Computed values

Compound; System; Theory; Remark; Result
α-In2Se3-type In2Se2Te monolayer ordered Se-In-Se-In-Te upward; homogeneous switching, fixed lattice constants, start: fourfold cation beneath, sixfold above, s = all-atom path length, polar state with fourfold cation beneath; r2SCAN+rVV10; "not checked against measurements; rough, as the gap is nearly or fully closed"; energy relative to the start at s = 5.07 Å -1.9 meV per 5-atom cell
amorphous InGaZnO4 with a surface OH density of 6.9 nm⁻²; "band of the rock of CH3 bonded to Si (the highest in wavenumber of 3 such; 2 modes per cell) at the reacting site before the step O-H* + O-SiMe2(NMe2)* → (O)2SiMe2* + HNMe2 (earlier: SiMe2(NMe2)2 binds at O-H and loses NMe2 as HNMe2), 1.2 nm² surface cell"; r2SCAN+rVV10; "such values missed their lab check in r2SCAN+rVV10; one small patch, and a learned potential made the glass"; "harmonic wavenumber (intensity-weighted mean) 844 cm-1; harmonic wavenumber with D in place of H 704 cm-1"